| formula | symmetry | theory | atomic volume [Å^3/atom] |
|---|---|---|---|
| CaMg5Ni2O8 | I4/mmm | r²SCAN+U+rVV10 | 10 |
| ordered As$_4$Se$_{0.5}$S$_{2.5}$ | P1, no. 1 | r²SCAN+rVV10 | 27 |
| Cs$_2$F$_{14}$Mg$_4$Si | C2/m, no. 12 | r2SCAN | 13 |
| ordered Cd$_{0.75}$Zn$_{0.25}$Te | I$\bar{4}$2m, no. 121 | r²SCAN+rVV10 | 33 |
| Ga$_2$O$_9$Sn$_2$Ti$_2$ | P2$_1$, no. 4 | r2SCAN | 13 |
| AlMg$_8$O$_{32}$V$_{15}$ | R$\bar{3}$m, no. 166 | r²SCAN+U | 11 |
| LiAgZnGeS4 | Pc | HSE06 | 21 |
| B$_2$Os$_2$Y | P4/nmm, no. 129 | r2SCAN | 13 |